First-principles data

Within DFT-PBEsol, AgCu₂I₄ (P-42m, #111) (under biaxial strain of +1.2% in the (001) plane) (remark: doubtful: the average over energy may be far from the value at the Fermi level itself, and can even change the other way) is found to have a DOS near E_F (about ±0.2 eV) of 0.706 states/eV per atom.